First-principles data

According to PET-OMat-S (machine-learned potential), anti-ThCr2Si2-type Gd$_{2}$BiO$_{2}$ (+4.5% shear, axes [100] and [001]) has an energy relative to the unstrained cell of 3.245 meV/atom and a shear stress of 1.059 GPa. At the PBEsol level, HgGeSe (#31) (+3.6% biaxial strain parallel to (001), zero out-of-plane strain) (remark: doubtful) shows an energy relative to the unstrained cell of 11.34 meV/atom. According to PBEsol, MgAu$_{2}$Ga (#225) ((001) biaxial strain, ε = +1.6%) (remark: doubtful: the k-mesh, or the interpolation on it, may be too coarse) has an energy relative to the unstrained cell of -0.514 meV/atom and a mean in-plane stress, positive in tension of -0.026 GPa. According to PBEsol, Ga$_{2}$S$_{3}$ (#8) (+1.6% [001] uniaxial strain) has an energy relative to the unstrained cell of 0.475 meV/atom and a uniaxial stress, positive in tension of 0.535 GPa. At the PET-MAD-S 1.6 (machine-learned potential) level, Hg$_{3}$Zn$_{3}$Se$_{4}$Te$_{2}$ (#156) (+3% biaxial strain parallel to (0001), zero out-of-plane strain) shows an energy relative to the unstrained cell of 15.79 meV/atom and a mean in-plane stress, positive in tension of 2.829 GPa. According to PET-OMat-S (machine-learned potential), W5Co (Cmmm) (-2.25% uniaxial strain along [100], other dimensions held) has an energy relative to the unstrained cell of 10.53 meV/atom and a uniaxial stress, positive in tension of -9.918 GPa. According to PBEsol, MgIn$_{2}$HfO$_{6}$ (#148) (uniaxial [1-100] strain of -1.5%, laterally clamped) has an energy relative to the unstrained cell of 2.573 meV/atom and a uniaxial stress, positive in tension of -4.066 GPa. According to MACE-MPA-0 (machine-learned potential), RuNi$_{5}$ (#38) ((010) biaxial strain, ε = +2.4%) has an energy relative to the unstrained cell of 14.84 meV/atom and a mean in-plane stress, positive in tension of 8.436 GPa. At the LDA level, Sn4Ge2Se3Te3 (P2/m) (+1% biaxial strain in the (001) plane, other dimensions held) shows an energy relative to the unstrained cell of 2.044 meV/atom and a mean in-plane stress, positive in tension of 1.215 GPa. According to PET-OMAD-S (machine-learned potential), YScO$_{3}$ (#62) (uniaxial [001] strain of -3%, laterally clamped) has an energy relative to the unstrained cell of 9.874 meV/atom and a uniaxial stress, positive in tension of -8.876 GPa. At the r2SCAN level, Cu2O (Imma) (+1% biaxial strain in the (010) plane, other dimensions held) shows an energy relative to the unstrained cell of 0.367 meV/atom and a mean in-plane stress, positive in tension of 0.746 GPa. According to MACE-MPA-0 (machine-learned potential), NbMoW5 (Cm) (+3% biaxial strain in the (001) plane, other dimensions held) has an energy relative to the unstrained cell of 60.24 meV/atom and a mean in-plane stress, positive in tension of 17.91 GPa. According to r2SCAN, Mg2PN3 (Cmc21) (+1.2% uniaxial strain along [010]) has an energy relative to the unstrained cell of 1.020 meV/atom and a uniaxial stress, positive in tension of 2.683 GPa. According to PET-OMat-S (machine-learned potential), β-Sn (#141) (-1.2% [001] uniaxial strain) has an energy relative to the unstrained cell of 1.107 meV/atom and a uniaxial stress, positive in tension of -1.084 GPa. According to r2SCAN, scheelite SrWO$_{4}$ (#88) (+3% shear, axes [001] and [100]) has an energy relative to the unstrained cell of 1.448 meV/atom and a shear stress of 1.039 GPa. At the PET-OMAD-S (machine-learned potential) level, Zn$_{3}$SnHg$_{2}$S$_{6}$ (#1) (-3.6% [100] uniaxial strain) shows an energy relative to the unstrained cell of 3.933 meV/atom and a uniaxial stress, positive in tension of -1.384 GPa. According to PET-MAD-S 1.6 (machine-learned potential), Ti$_{2}$Sn (#194) (+3.6% shear, axes [1-100] and [0001]) has an energy relative to the unstrained cell of 4.037 meV/atom and a shear stress of 1.950 GPa. According to vdW-DF-C09, PdSn4 (Ccce) (+2% uniaxial strain along [100]) has an energy relative to the unstrained cell of 2.788 meV/atom and a uniaxial stress, positive in tension of 1.361 GPa. According to Stillinger-Weber (force field), CdHg4Se5 (I-4) (-3% biaxial strain in the (001) plane) has an energy relative to the unstrained cell of 11.40 meV/atom and a mean in-plane stress, positive in tension of -2.205 GPa. At the r2SCAN level, Cu$_{2}$NbVO$_{6}$ (#146) (-3% [0001] uniaxial strain) shows an energy relative to the unstrained cell of 4.785 meV/atom and a uniaxial stress, positive in tension of -4.493 GPa. According to r2SCAN, BaCuO2 (Cmmm) (+1.6% uniaxial strain along [010], other dimensions held) has an energy relative to the unstrained cell of 3.033 meV/atom and a uniaxial stress, positive in tension of 3.905 GPa. At the r2SCAN level, Fe$_{6}$Ga$_{2}$N (#123) ((001) biaxial strain, ε = +0.8%) (remark: doubtful) shows an energy relative to the unstrained cell of 1.310 meV/atom and a mean in-plane stress, positive in tension of 1.865 GPa. At the SOGGA11 level, tetragonal CaTiO$_{3}$ (+1.5% [110] uniaxial strain) shows an energy relative to the unstrained cell of 1.605 meV/atom and a uniaxial stress, positive in tension of 3.511 GPa. According to mBEEF, Mg$_{5}$PdIn$_{2}$ (#139) ((001) biaxial strain, ε = -1%) has an energy relative to the unstrained cell of 1.321 meV/atom and a mean in-plane stress, positive in tension of -0.954 GPa.